Simulation summary

## TiI4 adsorbed on Al-terminated γ-TiAl(110) precovered with 8.8 H per nm², 1.37 nm² cell
rev-vdW-DF2 results
shortest bond from adsorbate Ti to surface Al: 2.69 Å
shortest bond from adsorbate Ti to surface Ti: 3.40 Å
shortest bond from adsorbate I to surface Al: 2.71 Å
longest Ti-I bond length within the adsorbate: 2.98 Å